Calculated properties

When Tl3Mg2Cl7 (space group Cmmm) is calculated with r²SCAN+rVV10 shifted to the HSE06 gap, the direct optical absorption onset E$_{onset}$ at 1 μm⁻¹ is 4.71 eV, the computed absorption onset relative to the band gap is 0.22 eV, the direct optical absorption onset E$_{onset}$ at 10 μm⁻¹ is 5.21 eV, the direct-transition absorption coefficient α(589 nm) is 0.00 per μm and the theoretical maximum power conversion efficiency of a 0.5 μm thick solar cell from direct absorption is 0.0 %.
When Sm$_4$Na$_5$Si$_4$O$_{16}$F (space group I-4, #82) is calculated with r²SCAN shifted to the HSE06 gap (remark: 4f levels left out), the direct optical absorption onset E$_{onset}$ at 1 μm⁻¹ is 6.83 eV, the computed absorption onset relative to the band gap is 0.36 eV, the direct optical absorption onset E$_{onset}$ at 10 μm⁻¹ is 7.51 eV, the direct-transition absorption coefficient α(589 nm) is 0.00 per μm and the theoretical maximum power conversion efficiency of a 0.5 μm thick solar cell from direct absorption is 0.0 %.